First-principles data

Formula, Symmetry, Case, Functional, Result, experiment
MgHf2Ir4Cd, I41/amd, -, PBEsol, atomic volume 16.1 Å^3/atom, -
hexagonal niobium disilicide, -, -, PBEsol, ρ 5.74 g/cm^3; ΔE vs. competing phases -231 meV per atom; density of states at the Fermi level 0.38 per eV per atom, density 5.5 g/cm³ (hexagonal)
beta-magnesium dihydride, Pa-3, element: H, r²SCAN-L, change of ¹H's mean shielding with volume -0.03 ppm per %; largest span of ¹H's shielding 0 ppm, -
ScHf3C4, Pm-3m, -, "phonons alone in r²SCAN, at 300 K", electron mean free path λ at 300 K (r2SCAN) 17.9 nm, -